crystal & space group & case & method & root-mean-square displacement of Ag along one axis at 298 K by r2SCAN with dispersion forces [Å] \\
\hline
Rb2AgI & P4/mmm & element: Ag & r²SCAN+rVV10, harmonic & 0.251 \\